First-principles data

MACE-MPA-0 (machine-learned potential) run on NbTi3Zr2N6 in P3m1, No. 156, neutral Ti_Nb center, 48-atom supercell, elemental reference states finished: formation energy = -1.4 eV
TM run on Cs2Li2ThSe4 in C2/m, neutral Cs vacancy, 27-atom cell, from the pure elements (remark: doubtful: it includes the strain energy of another functional's geometry) finished: formation energy = 3.6 eV
SOGGA run on YTe2 in P4/nmm, No. 129, neutral Te_Y center, Y-rich environment, 24 atoms per supercell (remark: doubtful: it includes the strain energy of another functional's geometry) finished: formation energy = 6.2 eV
PET-OMAD-S (machine-learned potential) run on RhBa6Sb2 in P31m, No. 157, neutral C_i center, 27-atom supercell, elemental reference states finished: formation energy = 0.8 eV
DFT (PBEsol) run on ZnSrSi in P6_3/mmc, No. 194, neutral C_i center, 24-atom supercell, elemental reference states finished: formation energy = 2.4 eV
MACE-MPA-0 (machine-learned potential) run on TiTa3Mo4 in P4/mmm, neutral Mo-on-Ti antisite, 32-atom cell, from the pure elements finished: formation energy = -0.2 eV
DFT (PBEsol) run on ZnCd3O4 in Cmmm, No. 65, neutral V_O center (next to 5 Cd and 1 Zn), 32-atom supercell, elemental reference states finished: formation energy = 2.9 eV
PET-MAD-S 1.6 (machine-learned potential) run on SnRh2Ti in I4/mmm, No. 139, neutral V_Sn center, 32-atom supercell, elemental reference states finished: formation energy = 2.2 eV
PET-OMAD-S (machine-learned potential) run on SiP, neutral P_Si center in a sheet, P-rich environment, 64 atoms per supercell finished: formation energy = 0.7 eV
SevenNet-l3i5+D3(BJ) (machine-learned potential) run on In3Sc2Y2N7 in R3m, No. 160, neutral Sc_Y center (site 1 of 2), 42-atom supercell, elemental reference states finished: formation energy = -0.4 eV
MACE-MPA-0 (machine-learned potential) run on Zn3Zr12Hf in P4/mmm, No. 123, neutral C_i center, 32-atom supercell, elemental reference states finished: formation energy = -1.4 eV
DFT (r2SCAN) run on AmO2 in Fm-3m, neutral Am vacancy, 24-atom cell, Am-rich (remark: doubtful: it includes the strain energy of another functional's geometry) finished: formation energy = 11.1 eV
DFT (r2SCAN) run on Al4NiPt2Ru in I4/mmm, No. 139, neutral Ni_Ru center, 32-atom supercell, elemental reference states finished: formation energy = 0.8 eV
DFT (PBEsol) run on Ti2CSi in P6_3/mmc, No. 194, neutral C_Si center, 32-atom supercell, elemental reference states finished: formation energy = 3.2 eV
DFT (PBEsol) run on CuRhIrBa in R3m, No. 160, neutral V_Cu center, 32-atom supercell, elemental reference states finished: formation energy = 1.1 eV
DFT (PBEsol) run on Sn2Ge2STe3 in R3m, No. 160, neutral V_Te center (next to 6 Ge), 32-atom supercell, elemental reference states finished: formation energy = 2.6 eV
MS-B86bl run on CuAuRh2Mg4 in R-3m, No. 166, neutral V_Rh center, 32-atom supercell, elemental reference states (remark: doubtful: it includes the strain energy of another functional's geometry) finished: formation energy = 0.8 eV
vdW-DF3-opt2 run on RhV8 in I4/mmm, No. 139, neutral Vac_V center (next to 2 Rh and 6 V), Rh-rich environment, 27 atoms per supercell (remark: doubtful: it includes the strain energy of another functional's geometry) finished: formation energy = 2.8 eV
TM run on Cu3AgSr2Sb4 in P-4m2, No. 115, neutral V_Cu center (4-fold site), 30-atom supercell, elemental reference states (remark: doubtful: it includes the strain energy of another functional's geometry) finished: formation energy = 0.4 eV
DFT (PBEsol) run on Cu6YGe2 in P4/mmm, No. 123, neutral H_i center, 36-atom supercell, elemental reference states finished: formation energy = 0.0 eV
DFT (r2SCAN) run on Ni2PdMn in P4/mmm, No. 123, neutral V_Ni center, 32-atom supercell, elemental reference states finished: formation energy = 1.6 eV
hybrid DFT (HSE06) run on InPdSr in P31m, No. 157, neutral V_In center, 27-atom supercell, elemental reference states (remark: doubtful: it includes the strain energy of another functional's geometry) finished: formation energy = 1.2 eV
PET-OMat-S (machine-learned potential) run on Al3Ga4CuLa2 in P-4m2, No. 115, neutral V_La center, 30-atom supercell, elemental reference states finished: formation energy = 3.4 eV
DFT (PBEsol) run on Cu3Ag5 in Cm, No. 8, neutral V_Cu center (next to 8 Ag and 4 Cu), Cu-rich environment, 32 atoms per supercell finished: formation energy = 0.9 eV
DFT (PBEsol) run on HfTi4C5 in C2/m, neutral Ti vacancy (site 2 of 2), 30-atom cell, from the pure elements finished: formation energy = 9.2 eV
DFT (r2SCAN) run on Cu12Sr in C2/m, No. 12, neutral V_Cu center (14-fold site), Cu-rich environment, 26 atoms per supercell finished: formation energy = 0.8 eV
r²SCAN+rVV10 run on MnFrBr3 in P6_3/mmc, No. 194, neutral V_Br center, 30-atom supercell, elemental reference states (remark: not the ground state) finished: formation energy = 3.9 eV
r²SCAN+SOC run on Zn13Au3 in Amm2, No. 38, neutral Zn_Au center (next to 1 Au and 11 Zn), Au-rich environment, 32 atoms per supercell (remark: doubtful) finished: formation energy = 0.8 eV
DFT (PBEsol) run on FeHf6Ge2 in P31m, No. 157, neutral Fe_Ge center, 27-atom supercell, elemental reference states finished: formation energy = 2.2 eV
hybrid DFT (HSE06) run on CrCuGeS4 in C2/m, No. 12, neutral S_Ge center, 28-atom supercell, elemental reference states (remark: doubtful: it includes the strain energy of another functional's geometry) finished: formation energy = 3.0 eV
PET-MAD-S 1.6 (machine-learned potential) run on Ga4InCu3Ca2 in P-4m2, No. 115, neutral In_Ca center, 30-atom supercell, elemental reference states finished: formation energy = 2.6 eV
hybrid DFT (HSE06) run on AuSr6Ba2 in Fm-3m, No. 225, neutral Ba_i center, 36-atom supercell, elemental reference states (remark: doubtful: it includes the strain energy of another functional's geometry) finished: formation energy = 2.0 eV